Relaxed structures from a DFT study of a free-standing (111) film of 6 cation layers cut from monoclinic (P21/c) Hf0.5Zr0.5O2; Hf and Zr in alternate planes, bare, doped with 1 Ge for Hf per 49 Å² cell

They can include metastable forms, forms that only their symmetry keeps from distorting, and reference structures, such as a clean host or a free molecule. Many lattices were held, and may come from another functional. Learned potentials proposed many of the starting structures, and made any amorphous part.

A film (1 Ge, 11 Hf, 48 O and 12 Zr atoms), relaxed in r2SCAN+rVV10:
72
Lattice="7.2949 0 0 -3.1298 6.7151 0 0 0 30.1" pbc="T T F"
O -1.119 6.093 7.015
O -0.327 1.214 7.344
O 1.758 5.39 7.301
O 3.464 2.092 7.549
Zr 5.214 0.662 8.023
Zr 1.642 1.061 7.958
Hf -0.125 4.859 8.242
Hf 3.179 4.108 8.31
O 1.261 3.239 8.641
O 5.242 4.13 8.661
O 0.145 6.643 9.159
O 3.1 5.946 9.307
O 5.515 1.638 9.804
O 1.103 0.965 10.024
O 3.267 3.388 10.227
O -0.159 4.42 10.426
Zr 5.276 3.418 10.756
Zr 1.351 2.94 10.866
Hf 6.53 0.242 11.037
Hf -0.488 6.495 11.149
O -2.383 5.521 11.48
O 1.503 6.552 11.657
O -0.468 2.217 11.888
O 2.378 1.518 12.146
O 1.851 3.971 12.579
O 4.676 3.254 12.838
O -0.414 5.603 13.08
O 3.465 6.699 13.262
Zr 1.565 5.71 13.622
Zr -2.325 5.227 13.708
Hf 6.224 2.063 13.939
Hf 2.813 2.548 13.858
O 4.318 1.104 14.301
O 0.905 2.173 14.477
O 3.099 4.503 14.713
O -1.359 3.786 14.989
O -1.835 6.284 15.415
O 0.951 5.564 15.689
O 6.288 1.164 15.888
O 2.871 2.27 16.081
Zr 4.375 0.805 16.532
Zr 0.964 1.296 16.477
Hf 2.478 4.358 16.741
Hf -0.908 4.85 16.693
O 0.579 3.398 17.106
O 4.466 4.476 17.27
O 2.524 0.086 17.596
O 2.233 6.076 17.826
O 4.89 1.82 18.264
O 0.352 1.109 18.531
O 2.559 3.464 18.64
O -0.873 4.55 18.902
Zr 4.52 3.567 19.208
Zr 0.695 3.135 19.398
Hf 5.842 0.404 19.516
Hf -1.209 6.603 19.657
O 4.179 5.681 20.019
O 0.831 6.659 20.184
O 6.129 2.368 20.445
O 1.695 1.651 20.583
O 3.714 3.408 21.066
O 0.972 4.077 21.123
O -1.152 5.777 21.657
O 5.955 0.305 21.892
Zr 4.287 4.991 22.143
Zr 0.886 5.988 22.146
Ge 6.188 2.109 22.269
Hf 2.203 2.591 22.325
O 3.391 1.048 22.886
O 5.316 3.426 23.028
O 0.431 2.035 23.072
O 2.478 4.628 23.085

A film (1 Ge, 11 Hf, 48 O and 12 Zr atoms), relaxed in r2SCAN+rVV10:
72
Lattice="7.2949 0 0 -3.1298 6.7151 0 0 0 30.1" pbc="T T F"
O -1.135 6.097 6.998
O -0.341 1.221 7.325
O 1.743 5.395 7.281
O 3.45 2.096 7.531
Zr 1.627 1.065 7.94
Zr 5.2 0.666 8.003
Hf -0.138 4.863 8.224
Hf 3.165 4.113 8.291
O 1.248 3.244 8.623
O 5.23 4.131 8.642
O 0.132 6.647 9.14
O 3.09 5.951 9.285
O 5.498 1.64 9.786
O 1.091 0.969 10.006
O 3.254 3.397 10.209
O -0.173 4.424 10.408
Zr 5.263 3.422 10.734
Zr 1.339 2.945 10.849
Hf 6.517 0.245 11.018
Hf -0.5 6.5 11.131
O -2.394 5.525 11.46
O 1.491 6.549 11.638
O -0.481 2.218 11.867
O 2.373 1.526 12.123
O 1.83 3.972 12.567
O 4.663 3.257 12.816
O -0.43 5.621 13.066
O 3.452 6.698 13.244
Zr 1.552 5.713 13.609
Zr -2.338 5.225 13.685
Hf 2.804 2.549 13.841
Hf 6.21 2.065 13.916
O 4.311 1.109 14.283
O 0.899 2.154 14.451
O 3.09 4.5 14.696
O -1.353 3.793 14.957
O -1.87 6.268 15.409
O 0.941 5.566 15.676
O 6.277 1.193 15.871
O 2.856 2.262 16.067
Zr 0.957 1.291 16.441
Zr 4.378 0.805 16.528
Hf 2.476 4.361 16.727
Hf -0.927 4.839 16.679
O 0.571 3.394 17.081
O 4.468 4.414 17.255
O 2.505 0.076 17.575
O 2.28 6.087 17.781
O 4.848 1.798 18.273
O 0.342 1.149 18.519
O 2.519 3.511 18.648
O -0.867 4.528 18.899
Zr 4.498 3.556 19.232
Zr 0.654 3.112 19.33
Hf 5.872 0.388 19.518
Hf -1.166 6.634 19.636
O 4.307 5.674 19.935
O 0.854 6.559 20.107
O 1.759 1.711 20.519
O 5.989 2.34 20.483
O 3.634 3.538 21.089
O 0.919 4.058 21.123
O 6.025 0.09 21.692
O -1.103 6.041 21.755
Zr 4.288 5.116 22.12
Zr 0.961 5.961 22.081
Ge 5.791 2.09 22.345
Hf 2.012 2.725 22.257
O 4.063 1.351 22.694
O 0.226 2.002 22.915
O 5.392 3.708 23.013
O 2.37 4.636 23.102

A film (1 Ge, 11 Hf, 48 O and 12 Zr atoms), relaxed in r2SCAN+rVV10:
72
Lattice="7.2949 0 0 -3.1298 6.7151 0 0 0 30.4" pbc="T T F"
O -1.106 6.088 7.009
O -0.313 1.212 7.335
O 1.772 5.385 7.294
O 3.477 2.087 7.544
Zr 5.229 0.657 8.016
Zr 1.655 1.056 7.953
Hf -0.11 4.854 8.237
Hf 3.193 4.103 8.304
O 1.276 3.235 8.635
O 5.258 4.121 8.655
O 0.159 6.637 9.154
O 3.12 5.943 9.296
O 5.526 1.63 9.8
O 1.119 0.961 10.02
O 3.281 3.39 10.223
O -0.145 4.413 10.422
Zr 5.291 3.412 10.747
Zr 1.367 2.935 10.863
Hf 6.544 0.234 11.032
Hf -0.471 6.49 11.146
O -2.365 5.515 11.474
O 1.52 6.538 11.652
O -0.454 2.208 11.881
O 2.402 1.517 12.136
O 1.859 3.963 12.583
O 4.691 3.249 12.832
O -0.401 5.611 13.082
O 3.479 6.686 13.259
Zr 1.58 5.702 13.627
Zr -2.309 5.214 13.702
Hf 6.237 2.053 13.929
Hf 2.831 2.542 13.855
O 4.336 1.1 14.296
O 0.925 2.143 14.464
O 3.119 4.49 14.718
O -1.324 3.778 14.977
O -1.841 6.254 15.425
O 0.973 5.553 15.692
O 6.305 1.167 15.882
O 2.882 2.257 16.08
Zr 4.399 0.802 16.538
Zr 0.98 1.281 16.453
Hf -0.893 4.83 16.696
Hf 2.51 4.345 16.753
O 0.611 3.387 17.103
O 4.498 4.403 17.274
O 2.537 0.073 17.576
O 2.266 6.068 17.82
O 4.872 1.797 18.266
O 0.373 1.146 18.52
O 2.567 3.48 18.693
O -0.836 4.531 18.91
Zr 0.675 3.096 19.345
Zr 4.545 3.556 19.252
Hf 5.851 0.354 19.543
Hf -1.157 6.686 19.624
O 4.299 5.693 19.857
O 0.847 6.674 20.217
O 5.998 2.305 20.467
O 1.71 1.714 20.614
O 0.961 4.112 21.083
O 3.823 3.618 21.265
O -1.236 5.912 21.647
O 2.977 6.441 21.831
Ge 4.374 5.267 21.938
Zr 0.888 5.905 22.23
Hf 1.845 2.798 22.399
Zr 5.468 2.462 22.509
O 3.819 1.295 22.847
O 0.09 2.17 23.04
O 4.999 4.251 23.311
O 1.734 4.553 23.391

A film (1 Ge, 11 Hf, 48 O and 12 Zr atoms), relaxed in r2SCAN+rVV10:
72
Lattice="7.2949 0 0 -3.1298 6.7151 0 0 0 30.4" pbc="T T F"
O -1.1 6.062 7.021
O -0.309 1.179 7.35
O 1.775 5.357 7.307
O 3.483 2.06 7.557
Zr 5.231 0.629 8.029
Zr 1.66 1.029 7.965
Hf -0.106 4.828 8.249
Hf 3.196 4.075 8.317
O 1.277 3.206 8.647
O 5.259 4.1 8.668
O 0.161 6.613 9.166
O 3.112 5.911 9.317
O 5.536 1.607 9.808
O 1.12 0.933 10.032
O 3.285 3.35 10.232
O -0.14 4.39 10.431
Zr 5.294 3.387 10.758
Zr 1.368 2.91 10.875
Hf 6.547 0.213 11.044
Hf -0.47 6.466 11.157
O -2.366 5.487 11.483
O 1.517 6.531 11.666
O -0.452 2.19 11.894
O 2.387 1.485 12.158
O 1.875 3.946 12.582
O 4.689 3.22 12.839
O -0.396 5.563 13.081
O 3.484 6.669 13.262
Zr 1.581 5.682 13.633
Zr -2.312 5.19 13.7
Hf 6.238 2.032 13.945
Hf 2.834 2.526 13.863
O 4.334 1.077 14.309
O 0.922 2.147 14.478
O 3.118 4.481 14.721
O -1.348 3.754 14.994
O -1.808 6.259 15.397
O 0.969 5.526 15.694
O 6.318 1.11 15.884
O 2.882 2.254 16.079
Zr 4.39 0.782 16.542
Zr 0.992 1.261 16.452
Hf -0.902 4.849 16.688
Hf 2.507 4.336 16.76
O 0.578 3.364 17.103
O 4.479 4.454 17.262
O 2.529 0.088 17.583
O 2.215 6.039 17.848
O 4.927 1.813 18.214
O 0.418 1.105 18.569
O 2.568 3.433 18.686
O -0.857 4.594 18.884
Zr 4.558 3.54 19.227
Zr 0.615 3.108 19.273
Hf 5.853 0.369 19.548
Hf -1.211 6.681 19.694
O 4.234 5.633 19.929
O 3.911 0.084 20.197
O 6.127 2.312 20.356
O 1.695 1.822 20.73
O 0.784 4.196 20.979
O 4.042 3.351 21.224
O 5.954 0.033 21.725
O -1.201 5.991 21.688
Ge 1.448 2.97 22.133
Zr 4.211 5.131 22.149
Zr 0.845 6.062 22.162
Hf 5.49 2.265 22.423
O 0.163 2.216 23.017
O 2.195 4.404 22.97
O 4.033 1.076 23.111
O 5.22 3.987 23.379

A film (1 Ge, 11 Hf, 48 O and 12 Zr atoms), relaxed in r2SCAN+rVV10:
72
Lattice="7.2949 0 0 -3.1298 6.7151 0 0 0 30.1" pbc="T T F"
O -1.195 6.085 7
O -0.399 1.214 7.324
O 1.685 5.383 7.281
O 3.391 2.085 7.532
Zr 1.569 1.054 7.941
Zr 5.143 0.655 8.003
Hf -0.196 4.851 8.226
Hf 3.108 4.102 8.292
O 1.191 3.234 8.625
O 5.173 4.115 8.642
O 0.075 6.634 9.141
O 3.039 5.944 9.28
O 5.437 1.625 9.79
O 1.034 0.958 10.007
O 3.195 3.395 10.212
O -0.232 4.41 10.411
Zr 5.206 3.408 10.735
Zr 1.282 2.932 10.851
Hf 6.46 0.231 11.019
Hf -0.557 6.489 11.132
O -2.45 5.513 11.461
O 1.437 6.526 11.636
O -0.537 2.201 11.869
O 2.329 1.519 12.116
O 1.761 3.951 12.578
O 4.606 3.242 12.818
O -0.489 5.628 13.071
O 3.392 6.68 13.249
Zr 1.495 5.697 13.61
Zr -2.393 5.207 13.683
Hf 2.748 2.529 13.847
Hf 6.155 2.047 13.919
O 4.257 1.094 14.289
O 0.85 2.109 14.45
O 3.035 4.477 14.698
O -1.376 3.786 14.937
O -1.953 6.234 15.421
O 0.89 5.553 15.678
O 6.213 1.212 15.892
O 2.799 2.239 16.083
Zr 0.904 1.263 16.445
Zr 4.325 0.783 16.542
Hf 2.428 4.35 16.73
Hf -0.971 4.814 16.676
O 0.544 3.374 17.084
O 4.429 4.341 17.232
O 2.443 0.039 17.566
O 2.247 6.082 17.768
O 4.733 1.745 18.338
O 0.289 1.156 18.528
O 2.47 3.57 18.693
O -0.91 4.477 18.88
Zr 4.475 3.537 19.217
Zr 0.637 3.067 19.321
Hf 5.778 0.339 19.568
Hf -1.236 6.596 19.647
O 4.204 5.643 19.864
O 0.777 6.438 20.122
O 1.764 1.698 20.523
O 6.053 2.301 20.476
O 3.669 3.454 21.097
O 0.572 3.89 21.339
O -1.245 5.883 21.613
O 2.751 6.647 21.651
Zr 4.16 5.142 22.076
Ge -0.727 2.833 22.161
Zr 0.882 5.957 22.16
Hf 2.279 2.494 22.364
O 3.433 0.988 22.94
O 0.439 1.871 23.02
O 5.417 3.728 23.07
O 2.387 4.5 23.1

A film (1 Ge, 11 Hf, 48 O and 12 Zr atoms), relaxed in r2SCAN+rVV10:
72
Lattice="7.2949 0 0 -3.1298 6.7151 0 0 0 30.2" pbc="T T F"
O -1.158 6.158 6.998
O -0.362 1.288 7.321
O 1.722 5.456 7.278
O 3.427 2.158 7.531
Zr 1.605 1.127 7.94
Zr 5.18 0.728 7.999
Hf -0.159 4.924 8.223
Hf 3.145 4.175 8.288
O 1.228 3.307 8.623
O 5.211 4.187 8.639
O 0.113 6.706 9.139
O 3.077 6.018 9.276
O 5.471 1.697 9.786
O 1.072 1.031 10.005
O 3.232 3.473 10.21
O -0.195 4.484 10.41
Zr 5.244 3.48 10.729
Zr 1.321 3.005 10.85
Hf 6.493 0.3 11.017
Hf -0.519 6.562 11.13
O -2.414 5.586 11.459
O 1.474 6.601 11.638
O -0.498 2.269 11.862
O 2.376 1.597 12.107
O 1.797 4.026 12.582
O 4.646 3.314 12.813
O -0.458 5.712 13.076
O 6.557 0.032 13.255
Zr 1.528 5.768 13.622
Zr -2.357 5.272 13.68
Hf 2.785 2.598 13.843
Hf 6.194 2.116 13.913
O 4.298 1.173 14.302
O 0.891 2.168 14.434
O 3.08 4.536 14.707
O -1.333 3.854 14.931
O -1.94 6.268 15.446
O 0.922 5.619 15.665
O 6.257 1.33 15.895
O 2.819 2.298 16.088
Zr 0.953 1.297 16.429
Zr 4.373 0.899 16.562
Hf 2.451 4.418 16.729
Hf -0.927 4.835 16.685
O 0.608 3.46 17.131
O 4.453 4.39 17.267
O 2.559 0.015 17.568
O 2.32 6.204 17.688
O 0.418 1.106 18.444
O 4.76 1.946 18.384
O 2.588 3.652 18.712
O -1.037 4.381 18.926
Ge 4.412 3.664 19.045
Zr 0.659 3.061 19.341
Zr 5.849 0.372 19.515
Hf -1.195 6.578 19.6
O 4.223 5.613 19.846
O 0.838 6.402 20.057
O 1.911 1.682 20.439
O -0.861 2.09 20.434
O 4.258 3.318 20.89
O 0.911 3.947 21.143
O -1.15 5.967 21.65
O 2.79 6.672 21.741
Zr 4.297 5.04 22.026
Zr 0.926 5.797 22.03
Hf 5.717 2.121 22.316
Hf 2.059 2.479 22.287
O 3.796 1.245 22.718
O 0.345 1.895 23.014
O 2.473 4.408 22.966
O 5.347 3.844 23.202

A film (1 Ge, 11 Hf, 48 O and 12 Zr atoms), relaxed in r2SCAN+rVV10:
72
Lattice="7.2949 0 0 -3.1298 6.7151 0 0 0 30.2" pbc="T T F"
O -1.239 6.225 6.981
O 1.661 5.525 7.236
O -0.434 1.407 7.283
O 3.357 2.221 7.51
Zr 1.526 1.202 7.914
Zr 5.118 0.799 7.956
Hf 3.091 4.248 8.246
Hf -0.221 4.983 8.185
O 1.187 3.391 8.617
O 5.165 4.21 8.581
O 3.205 0.036 9.104
O 3.081 6.111 9.186
O 5.368 1.716 9.781
O 1.023 1.112 9.958
O 3.178 3.648 10.197
O -0.268 4.528 10.389
Zr 5.2 3.505 10.675
Zr 1.29 3.113 10.852
Hf 6.444 0.302 10.977
Hf -0.582 6.644 11.075
O -2.426 5.672 11.447
O 1.42 6.579 11.598
O -0.475 2.214 11.821
O 2.429 1.741 11.958
O 4.684 3.31 12.707
O 1.697 4.172 12.698
O -0.448 5.852 13.04
O 3.222 6.576 13.251
Ge 1.367 5.887 13.405
Zr -2.383 5.239 13.634
Hf 6.208 2.064 13.847
Zr 2.787 2.6 13.8
O 4.299 1.1 14.15
O 0.917 1.968 14.308
O 3.378 4.325 14.73
O -1.18 3.833 14.774
O 1.146 5.536 15.326
O -1.916 6.197 15.389
O 6.278 1.301 15.818
O 2.854 2.175 16.007
Zr 0.989 1.236 16.344
Zr 4.417 0.734 16.376
Hf 2.592 4.305 16.615
Hf -0.861 4.775 16.558
O 0.673 3.393 16.972
O 4.588 4.286 17.16
O -0.526 6.677 17.439
O 2.339 6.038 17.612
O 4.837 1.698 18.171
O 0.432 1.062 18.397
O 2.626 3.497 18.593
O -0.796 4.469 18.808
Zr 4.617 3.466 19.126
Zr 0.752 3.051 19.228
Hf 5.899 0.314 19.392
Hf -1.137 6.546 19.514
O 4.285 5.593 19.832
O 0.888 6.505 20.007
O 6.161 2.258 20.258
O 1.84 1.632 20.426
O 1.027 3.987 21.002
O 3.995 3.325 21.133
O 5.979 0.034 21.633
O -1.096 5.883 21.562
Zr 0.961 5.853 21.981
Zr 4.291 5.112 22.067
Hf 2.074 2.575 22.214
Hf 5.654 2.167 22.277
O 3.804 1.209 22.718
O 0.314 1.988 22.881
O 2.397 4.54 22.982
O 5.354 3.888 23.219

A film (1 Ge, 11 Hf, 48 O and 12 Zr atoms), relaxed in r2SCAN+rVV10:
72
Lattice="7.2949 0 0 -3.1298 6.7151 0 0 0 30.2" pbc="T T F"
O -1.214 6.17 6.981
O -0.406 1.332 7.297
O 1.679 5.479 7.255
O 3.383 2.177 7.51
Zr 1.56 1.147 7.915
Zr 5.141 0.755 7.978
Hf -0.2 4.938 8.201
Hf 3.104 4.2 8.263
O 1.197 3.331 8.605
O 5.175 4.19 8.621
O 3.202 0.005 9.109
O 3.066 6.054 9.226
O 5.409 1.707 9.78
O 1.037 1.066 9.984
O 3.188 3.534 10.196
O -0.23 4.488 10.396
Zr 5.203 3.501 10.711
Zr 1.299 3.019 10.837
Hf 6.447 0.297 10.992
Hf -0.559 6.59 11.097
O -2.445 5.607 11.412
O 1.443 6.553 11.593
O -0.536 2.265 11.848
O 2.397 1.633 12.06
O 1.768 4.009 12.619
O 4.594 3.365 12.81
O -0.522 5.766 13.035
O 3.387 6.695 13.239
Zr 1.471 5.754 13.603
Zr -2.371 5.284 13.666
Hf 2.783 2.604 13.85
Hf 6.205 2.103 13.885
O 4.336 1.192 14.217
O 0.923 2.03 14.379
O -1.261 3.857 14.836
O 2.926 4.506 14.903
O 0.683 5.746 15.498
O -2.033 6.207 15.463
O 6.276 1.361 15.885
O 2.899 2.246 16.06
Zr 4.405 0.748 16.426
Zr 0.986 1.272 16.373
Hf -0.836 4.822 16.591
Ge 2.715 4.186 16.804
O 0.835 3.511 16.963
O 4.537 4.202 17.163
O 2.531 0.02 17.531
O 2.392 5.892 17.53
O 4.805 1.592 18.26
O 0.378 1.106 18.421
O 2.659 3.471 18.591
O -0.804 4.409 18.777
Zr 0.764 3.044 19.238
Zr 4.65 3.408 19.151
Hf 5.913 0.22 19.373
Hf -1.126 6.537 19.547
O 4.328 5.552 19.835
O 0.904 6.39 20.007
O 6.178 2.207 20.279
O 1.887 1.619 20.422
O 1.016 3.925 21.041
O 3.999 3.293 21.14
O -1.08 5.863 21.602
O 2.865 6.686 21.62
Zr 0.981 5.801 21.996
Zr 4.319 5.065 22.082
Hf 2.102 2.527 22.232
Hf 5.695 2.107 22.282
O 3.838 1.162 22.72
O 0.348 1.908 22.897
O 2.421 4.488 23
O 5.388 3.83 23.219

A film (1 Ge, 11 Hf, 48 O and 12 Zr atoms), relaxed in r2SCAN+rVV10:
72
Lattice="7.2949 0 0 -3.1298 6.7151 0 0 0 30.3" pbc="T T F"
O -1.204 6.193 7.016
O -0.405 1.345 7.34
O 1.683 5.498 7.303
O 3.384 2.197 7.558
Zr 5.142 0.772 8.025
Zr 1.562 1.164 7.954
Hf -0.204 4.959 8.242
Hf 3.107 4.22 8.311
O 1.189 3.348 8.645
O 5.172 4.22 8.662
O 3.204 0.022 9.155
O 3.069 6.073 9.277
O 5.414 1.73 9.824
O 1.037 1.069 10.022
O 3.184 3.551 10.243
O -0.241 4.511 10.442
Zr 5.198 3.516 10.769
Zr 1.281 3.033 10.862
Hf 6.461 0.326 11.038
Hf -0.552 6.593 11.147
O -2.436 5.634 11.505
O 1.453 6.574 11.634
O -0.528 2.282 11.888
O 2.381 1.644 12.094
O 1.7 4.004 12.64
O 4.614 3.364 12.83
O -0.489 5.844 13.128
O 6.507 0.046 13.288
Zr 1.517 5.754 13.62
Zr -2.364 5.356 13.753
Hf 6.146 2.166 13.924
Hf 2.749 2.569 13.87
O 4.299 1.213 14.332
O 0.847 2.138 14.476
O 3.109 4.467 14.719
O -1.282 3.957 14.869
O 0.977 5.568 15.639
O -1.981 6.429 15.602
O 6.273 1.373 15.908
O 2.648 2.109 16.139
Ge 0.784 1.428 16.299
Zr 4.341 0.782 16.542
Hf 2.503 4.317 16.737
Zr -0.91 4.862 16.704
O 0.596 3.342 17.033
O 4.515 4.199 17.177
O 2.447 6.086 17.666
O -0.309 6.581 17.672
O 0.557 1.061 18.23
O 4.809 1.692 18.304
O 2.579 3.589 18.702
O -0.842 4.418 18.895
Zr 4.591 3.472 19.191
Zr 0.733 2.994 19.261
Hf 5.933 0.279 19.451
Hf -1.066 6.532 19.578
O 4.332 5.622 19.891
O 0.96 6.449 20.098
O 6.216 2.193 20.31
O 1.838 1.608 20.449
O 1.022 3.938 21.071
O 4.036 3.313 21.187
O -1.053 5.863 21.648
O 2.893 6.706 21.742
Zr 4.347 5.093 22.144
Zr 1.007 5.795 22.063
Hf 5.694 2.123 22.335
Hf 2.093 2.545 22.264
O 3.837 1.186 22.759
O 0.352 1.942 22.952
O 2.431 4.48 23.049
O 5.392 3.845 23.284
